low-density non-crystalline InGaZnO4 (mass density 4.75 g/cm³), O atom (bonded to 1 In, 1 Ga and 1 Zn at 1.81 to 2.16 Å), defect-free, quenched sample 5 by r2SCAN meta-GGA (remark: such values missed their lab check; a learned potential made the glass; the sign means little, as η is near 1) → ¹⁷O C_Q -3.65 MHz, η_Q 0.92
amorphous In-Zn oxide (In:Zn = 1:3), O atom (bonded to 5 Zn; to 4 Zn without the defect; 3.79 Å from the defect) at an O vacancy holding one H (charge -1; as H on metal; the missing O was bonded to 1 In and 3 Zn; nearest metals Zn at 1.5 Å, Zn at 1.8 Å, In at 2.0 Å, Zn at 2.5 Å and Zn at 3.1 Å) by HSE06 on r2SCAN geometries (remark: such values missed their lab check; a learned potential made the glass; it may ionize in a larger cell; metals trap two of the electrons, and in HSE06 such forms are almost never as stable as charge +1) → ¹⁷O C_Q 1.94 MHz
amorphous In-Ga-Zn oxide (In:Ga:Zn = 2:3:1), O atom (bonded to 2 In and 1 Ga; 3.16 Å from the defect) (the lower in coupling of 2 such) at interstitial H (charge +1; as a hydroxyl; nearest metals In at 2.7 Å, In at 2.8 Å, In at 2.9 Å, In at 2.9 Å and In at 3.0 Å) by LAK on r2SCAN geometries (remark: such values missed their lab check; a learned potential made the glass) → ¹⁷O C_Q 5.06 MHz
amorphous mixed oxide of indium, gallium and zinc in the atomic proportions 4:2:3, O atom (bonded to 2 In and 2 Zn; 3.13 Å from the defect) at an O vacancy holding one H (charge +1; as H on metal; the missing O was bonded to 2 In and 1 Ga; nearest metals Ga at 1.7 Å, In at 2.2 Å, In at 2.3 Å, Zn at 2.7 Å and Zn at 3.5 Å) by HSE06 on r2SCAN geometries (remark: such values missed their lab check; a learned potential made the glass) → ¹⁷O C_Q -2.19 MHz
amorphous In-Ga-Zn oxide (In:Ga:Zn = 10:1:1), O atom (bonded to 3 In and 1 Zn; 3.24 Å from the defect) at an O vacancy holding one H (charge -1; as H on metal; the missing O was bonded to 4 In; nearest metals In at 2.2 Å, In at 2.4 Å, In at 2.5 Å, In at 2.6 Å and In at 2.6 Å) by LAK on r2SCAN geometries (remark: such values missed their lab check; a learned potential made the glass; it may ionize in a larger cell; metals trap two of the electrons, and in HSE06 such forms are almost never as stable as charge +1; the sign means little, as η is near 1) → ¹⁷O C_Q 2.00 MHz
a-In2O3, O atom (bonded to 3 In; 3.13 Å from the defect) at an O vacancy holding one H (charge +1; as H on metal; the missing O was bonded to 4 In; nearest metals In at 1.8 Å, In at 2.6 Å, In at 2.6 Å, In at 3.6 Å and In at 3.6 Å) by HSE06 on r2SCAN geometries (remark: such values missed their lab check; a learned potential made the glass; includes a lasting rearrangement of the glass) → ¹⁷O C_Q 4.91 MHz
amorphous mixed oxide of indium, gallium and zinc in the atomic proportions 2:1:1, O atom (bonded to 3 In and 1 Zn; 3.95 Å from the defect) at interstitial H (charge -1; as H on metal; nearest metals Zn at 1.7 Å, Zn at 1.7 Å, In at 2.5 Å, Ga at 3.0 Å and Zn at 3.2 Å) by LAK on r2SCAN geometries (remark: such values missed their lab check; a learned potential made the glass; usually not the lowest form at this charge) → ¹⁷O C_Q -1.58 MHz
amorphous In-Ga-Zn oxide (In:Ga:Zn = 1:1:2), O atom (bonded to 1 In, 1 Ga and 1 Zn at 1.85 to 2.13 Å), defect-free, quenched sample 3 by r2SCAN meta-GGA (remark: such values missed their lab check; a learned potential made the glass) → ¹⁷O C_Q 4.40 MHz, η_Q 0.69
amorphous In-Ga-Zn oxide (In:Ga:Zn = 5:1:3), O atom (bonded to 1 In and 3 Zn; 3.05 Å from the defect) at an O vacancy holding one H (charge +1; as H on metal; the missing O was bonded to 2 In, 1 Ga and 1 Zn; nearest metals Ga at 2.0 Å, In at 2.3 Å, In at 2.5 Å, Zn at 2.5 Å and In at 3.4 Å) by r2SCAN meta-GGA (remark: such values missed their lab check; a learned potential made the glass) → ¹⁷O C_Q 1.45 MHz, η_Q 0.80
amorphous mixed oxide of indium, gallium and zinc in the atomic proportions 3:1:1, O atom (bonded to 3 In and 1 Zn; 3.36 Å from the defect) at an O vacancy (charge +2; the missing O was bonded to 2 In and 2 Zn; nearest metals In at 2.0 Å, Zn at 2.3 Å, Zn at 2.3 Å, In at 3.0 Å and Zn at 3.4 Å) by LAK on r2SCAN geometries (remark: such values missed their lab check; a learned potential made the glass; includes a lasting rearrangement of the glass) → ¹⁷O C_Q -2.29 MHz
amorphous mixed oxide of indium, gallium and zinc in the atomic proportions 1:2:1, O atom (bonded to 1 In, 2 Ga and 1 Zn at 1.91 to 2.24 Å), defect-free, quenched sample 3 by LAK on r2SCAN geometries (remark: such values missed their lab check; a learned potential made the glass) → ¹⁷O C_Q -2.84 MHz
a-GaZnO (Ga:Zn = 5:1), O atom (bonded to 2 Ga and 1 Zn; to 3 Ga and 1 Zn without the defect; 3.19 Å from the defect) at an O vacancy (charge 0; the missing O was bonded to 2 Ga and 2 Zn; nearest metals Zn at 1.6 Å, Ga at 1.6 Å, Zn at 2.2 Å, Ga at 2.3 Å and Ga at 3.2 Å) by r2SCAN meta-GGA (remark: such values missed their lab check; a learned potential made the glass) → ¹⁷O C_Q 5.20 MHz, η_Q 0.48
a-InGaO (In:Ga = 1:1), O atom (bonded to 1 In and 2 Ga; 3.59 Å from the defect) at interstitial H (charge -1; as a hydroxyl; nearest metals Ga at 2.4 Å, In at 2.6 Å, Ga at 2.9 Å, Ga at 3.0 Å and Ga at 3.1 Å) by HSE06 on r2SCAN geometries (remark: such values missed their lab check; a learned potential made the glass; metals trap two of the electrons, and in HSE06 such forms are almost never as stable as charge +1; includes a lasting rearrangement of the glass) → ¹⁷O C_Q 3.89 MHz
amorphous mixed oxide of indium, gallium and zinc in the atomic proportions 1:3:2, O atom (bonded to 2 Ga and 1 Zn; 2.69 Å from the defect) at interstitial H (charge -1; as H on metal; nearest metals Ga at 1.5 Å, Zn at 2.5 Å, In at 2.5 Å, Ga at 3.0 Å and Zn at 3.4 Å) by r2SCAN meta-GGA (remark: such values missed their lab check; a learned potential made the glass; usually not the lowest form at this charge) → ¹⁷O C_Q 3.38 MHz, η_Q 0.15